Calculated properties

We ran HSE06 on r²SCAN+rVV10 geometries on o-ZrO2 (Pca2₁, polar) ((001) film, equibiaxial strain -1%, lowest known unconstrained path from this search for polarization switching in 32 f.u.) and found that its calculated band gap (at the transition state) is 5.59 eV.
When HfO2:Ni (Pca2₁, 6.25% cation-site substitution, 3.12% of O sites vacant for charge balance) (relaxed lattice parameters and positions (zero stress), one Hf30Ni2O62 SQS, no configurational averaging) is calculated with HSE06 on r²SCAN+rVV10 geometries (remark: not checked against measurements), the calculated band gap (counting any defect levels) is 4.51 eV.
We ran HSE06 on r²SCAN+rVV10 geometries on polar orthorhombic (Pca21) HfO2 with Al on 6.25% of the cation sites and compensating vacancies on 1.56% of the O sites ((111) film at +1% biaxial strain, one quasi-random Hf30Al2O63 cell, uniform polarization reversal with the polar and spacer layers swapping roles) and found that its calculated band gap (at the transition state) is 5.41 eV.
We ran HSE06 on r²SCAN+rVV10 geometries on erbium-doped wurtzite AlN (4.17% of cation sites) (zero pressure, single Al46Er2N48 SQS realization, lowest switching path found with all atoms free to move independently, 48 f.u.) (remark: 4f levels left out) and found that its calculated band gap (at the transition state) is 4.86 eV.
We ran LDA on ZrO2:Mg (Pca2₁, 9.38% cation-site substitution, 4.69% of O sites vacant for charge balance) (relaxed lattice parameters and positions (zero stress), one Zr29Mg3O61 SQS, no configurational averaging) (remark: not checked against measurements; a more distorted form of the stress-free polar phase is lower) and found that its calculated band gap (counting any defect levels) is 3.52 eV.
When lanthanum-doped wurtzite AlN (16.7% of cation sites) ((0001) film, εxx = εyy = +3%, single SQS cell (Al40La8N48)) is calculated with HSE06 on r²SCAN+rVV10 geometries (remark: this method missed its lab check), the calculated band gap (counting any defect levels) is 3.51 eV.
We ran HSE06 on r²SCAN+rVV10 geometries on magnesium-doped wurtzite ZnO (50% of cation sites) ((0001)-oriented film at +2% biaxial strain, single Zn24Mg24O48 special quasirandom structure, lowest unconstrained polarization-switching path found for 48 formula units) and found that its calculated band gap (at the transition state) is 3.71 eV.
When HfO2:Mg (Pca2₁, 3.12% cation-site substitution, 1.56% of O sites vacant for charge balance) (polar-phase (001) in-plane lattice, ε∥ = -1%, this phase in its lowest-energy epitaxial orientation, single quasirandom Hf31MgO63 supercell) is calculated with HSE06 on r²SCAN+rVV10 geometries (remark: not checked against measurements), the calculated band gap (counting any defect levels) is 5.38 eV.
When polar orthorhombic (Pca21) Hf0.5Zr0.5O2 with N on 1.56% of the anion sites and F on 1.56% of the anion sites (stress-free, one quasi-random Hf16Zr16O62NF cell) is calculated with HSE06 (remark: not checked against measurements), the calculated band gap (counting any defect levels) is 5.39 eV.
We ran DD-PBE0 on r²SCAN+rVV10 geometries on anatase (TiO2)_8 containing 1 substitutional Zr at Ti positions (coherently strained (001) film, biaxial ε∥ = +2%, P2 symmetry) (remark: not checked against measurements) and found that its calculated band gap is 3.54 eV.
We ran HSE06 on r²SCAN+rVV10 geometries on rutile TiO2 with 4 Al for Ti and 2 O vacancies in 8 formula units (lowest arrangement found, stress-free, space group P1) (remark: not checked against measurements; the rutile cell is probably only metastable) and found that its calculated band gap is 4.12 eV.
We ran LDA on Si-alloyed polar Pca2₁ Hf0.5Zr0.5O2 with Si on 6.25% of cation sites (polar-phase (111) in-plane lattice, ε∥ = -1%, this phase in its lowest-energy epitaxial orientation, single quasirandom Hf15Zr15Si2O64 supercell) (remark: not checked against measurements) and found that its calculated band gap (counting any defect levels) is 4.05 eV.
When Hf0.5Zr0.5O2:(Gd,F) in the polar Pca2₁ phase, 6.25% cation-site Gd and 3.12% anion-site F (σ = 0, Hf15Zr15Gd2O62F2 SQS (one configuration), homogeneous P reversal through P4_2/nmc) is calculated with HSE06 on r²SCAN+rVV10 geometries (remark: 4f levels left out), the calculated band gap (at the transition state) is 5.96 eV.
We ran PBEsol on Ce-alloyed polar Pca2₁ HfO2 with Ce on 6.25% of cation sites (polar-phase (111) in-plane lattice, ε∥ = -2%, this phase in its lowest-energy epitaxial orientation, single quasirandom Hf30Ce2O64 supercell) (remark: not checked against measurements) and found that its calculated band gap (counting any defect levels) is 2.17 eV.
When dysprosium-doped wurtzite GaN (4.17% of cation sites) (relaxed lattice parameters and positions (zero stress), one Ga46Dy2N48 SQS, no configurational averaging) is calculated with HSE06 (remark: this method missed its lab check; 4f levels left out), the calculated band gap (counting any defect levels) is 3.21 eV.
We ran r²SCAN+rVV10 on a WSe2-MoSe2-WSe2 sandwich structure with AbA-CaC-AcA stacking order from bottom to top (atomic planes listed from the bottom, A/B/C for anions, layers strained to share one in-plane unit cell) (remark: not checked against measurements) and found that its calculated band gap is 1.22 eV.
When α-PbO2-type TiO2 with 4 Al for Ti and 2 O vacancies in 16 formula units (energetically most favorable arrangement found, stress-free cell (P-1)) is calculated with HSE06 on r²SCAN+rVV10 geometries (remark: not checked against measurements; the α-PbO2-type cell's phonons weren't tested), the calculated band gap is 4.41 eV.
When a single NbOCl2 sheet adopting the NbOI2 crystal structure (ε_biaxial = +1%, optimised from a polar initial guess) is calculated with HSE06 on r²SCAN+rVV10 geometries (remark: not checked against measurements), the calculated band gap is 1.92 eV.
We ran HSE06 on r²SCAN+rVV10 geometries on wurtzite Ga0.75Sc0.25N with Y on 2.08% of the cation sites (stress-free, one quasi-random Ga35Sc12YN48 cell, lowest unconstrained path found for polarization reversal in 48 formula units) and found that its calculated band gap (at the transition state) is 3.23 eV.
When lanthanum-doped wurtzite Al0.67Sc0.33N (8.33% of cation sites) (relaxed lattice parameters and positions (zero stress), one Al28Sc16La4N48 SQS, no configurational averaging) is calculated with LDA (remark: the same calculation in HSE06 missed its lab check), the calculated band gap (counting any defect levels) is 2.55 eV.
When Al-doped antipolar orthorhombic Pbca HfO2 with 6.25% Al on the cation sites and 1.56% charge-compensating O vacancies on the O sites (relaxed lattice parameters and positions (zero stress), one Hf30Al2O63 SQS, no configurational averaging) is calculated with HSE06 on r²SCAN+rVV10 geometries (remark: not checked against measurements), the calculated band gap (counting any defect levels) is 5.32 eV.
We ran r2SCAN on polar orthorhombic (Pca21) Hf0.5Zr0.5O2 with N on 6.25% of the anion sites and compensating vacancies on 3.12% of the O sites (stress-free, one quasi-random Hf16Zr16O58N4 cell) (remark: not checked against measurements) and found that its calculated band gap (counting any defect levels) is 3.76 eV.
When an antiparallel bilayer of InSe in AbbA BaaB stacking (site letters run upward through the stack, cations lowercase and anions uppercase) is calculated with HSE06 on r²SCAN+rVV10 geometries (remark: not checked against measurements), the calculated band gap is 1.89 eV.
When Be-Sn codoped zincblende GaN with 16.7% and 16.7% of the cations replaced, respectively (relaxed lattice parameters and positions (zero stress), one Ga32Be8Sn8N48 SQS, no configurational averaging) is calculated with PBEsol (remark: the same calculation in HSE06 missed its lab check), the calculated band gap (counting any defect levels) is 1.27 eV.